Calculated properties

* gaseous [Ba(OiPr)2]2: PBE0-D3(BJ) d_min(Ba-O), central atom to ligand 2.300 Å, max. Ba-O bond length (central atom to ligand) 2.803 Å, partial charge on the central Ba from IAO population analysis 1.89 e, Q_Bader of the central Ba 1.62 e, M···M distance (M = central atom) 3.517 Å
* barium metatitanate [P4mm], tetragonal perovskite structure, in tension along [001], other stresses relaxed: r2SCAN (remark: in r2SCAN the structure is unstable, or nearly so, even before it's strained; the structure may change to another form before the highest stress) shortest interatomic distance d(Ba–O) at the highest stress for pairs that were neighbours before straining 2.65 Å, length of the longest original Ba–O bond at the stress maximum 3.22 Å, shortest interatomic distance d(Ti–O) at the highest stress for pairs that were neighbours before straining 1.79 Å, length of the longest original Ti–O bond at the stress maximum 1.99 Å